Simulation summary

compound; method; a-axis length [Å]; expt.
cubic SeZn; r²SCAN+rVV10; 5.641; a = 5.668 Å (sphalerite, 298 K)